| compound | symmetry | theory | result |
|---|---|---|---|
| NiTiCl₆ | R3 | MACE-MPA-0+D3(BJ) (machine-learned potential) | VRH shear modulus G 9.07 GPa; VRH-averaged elastic modulus E 23.02 GPa; c11 54.20 GPa; c12 16.22 GPa; c13 2.20 GPa; c33 20.96 GPa |
| ordered In₀.₅Ga₀.₅N | P4̄m2 | SevenNet-l3i5 (machine-learned potential) | VRH shear modulus G 65.80 GPa; VRH-averaged elastic modulus E 171.8 GPa; ΔE_mix vs. F4̄3m InN and F4̄3m GaN 43.79 meV per atom; ν_H 0.305; polycrystalline longitudinal sound velocity 6.067 km s⁻¹; polycrystalline transverse sound velocity 3.211 km s⁻¹ |
| Ta3NbC4 | Pm-3m | PET-OMat-S (machine-learned potential) | VRH shear modulus G 173.8 GPa; VRH-averaged elastic modulus E 439.5 GPa; highest Γ-point phonon frequency of the simulation cell 586.1 cm-1; ΔE_mix vs. Fm3̄m TaC and Fm3̄m NbC -1.993 meV per atom |
| Mg₂CdZnO₄ | R3̄m | SevenNet-0 (machine-learned potential) | VRH shear modulus G 58.26 GPa; VRH-averaged elastic modulus E 155.2 GPa; c11 245.1 GPa; c12 114.8 GPa; c13 100.0 GPa; c33 263.2 GPa |
| LiCuS | P4₂/mmc | PET-OMat-S (machine-learned potential) | VRH shear modulus G 32.78 GPa; VRH-averaged elastic modulus E 85.01 GPa; c11 110.3 GPa; c12 42.41 GPa; c13 52.58 GPa; c33 111.4 GPa |
| MnVO4 | P21/c | MACE-MPA-0 (machine-learned potential) | VRH shear modulus G 56.43 GPa; VRH-averaged elastic modulus E 149.2 GPa |
| corundum-type Co₂O₃ | - | SevenNet-l3i5 (machine-learned potential) | VRH shear modulus G 54.60 GPa; VRH-averaged elastic modulus E 157.2 GPa; c11 545.9 GPa; c12 464.5 GPa; c13 390.5 GPa; c33 442.4 GPa |
| ScCdInO4 | R3m | GGA-PBE | VRH shear modulus G 36.22 GPa; VRH-averaged elastic modulus E 99.59 GPa; c11 194.3 GPa; c12 124.3 GPa; c13 84.75 GPa |
| rock-salt ScN | Fm-3m | PET-OMAD-S (machine-learned potential) | VRH shear modulus G 164.0 GPa; VRH-averaged elastic modulus E 383.8 GPa; c11 408.9 GPa; c12 86.37 GPa; c44 165.8 GPa; ν_H 0.170 |
| In4AsN3 | P-43m | PET-MAD-S 1.6 (machine-learned potential) | VRH shear modulus G 41.41 GPa; VRH-averaged elastic modulus E 109.9 GPa; c11 140.3 GPa; c12 88.19 GPa; c44 56.49 GPa; ν_H 0.327 |
| CuAg₃Br₄ | P4̄3m | PET-MAD-S 1.6 (machine-learned potential) | VRH shear modulus G 3.45 GPa; VRH-averaged elastic modulus E 10.01 GPa; highest Γ-point phonon frequency of the simulation cell 154.5 cm-1; ΔE_mix vs. F4̄3m AgBr and F4̄3m CuBr 0.244 meV per atom; ν_H 0.453; polycrystalline longitudinal sound velocity 2.771 km s⁻¹ |
| Na3AsSe4 | P-421c | GGA-PBEsol | VRH shear modulus G 7.74 GPa; VRH-averaged elastic modulus E 20.83 GPa; c11 38.61 GPa; c12 14.65 GPa; c13 15.10 GPa; c33 35.08 GPa |